## elemental silicon-I, Os interstitial, charge +1, spin 1/2, about D2d symmetry, nucleus: Os with 10 Si at 2.45 to 2.75 Å, part of the defect and with the most spin
DD-PBE0 on HSE06 geometries results
remark: transition-metal guests' couplings missed their lab check; sensitive to the k-mesh; the orbital term is left out, and may be large; the isotropic part lacks core polarization
axial part b of the ¹⁸⁹Os hyperfine interaction (A∥ = a_iso + 2b): 32.5 MHz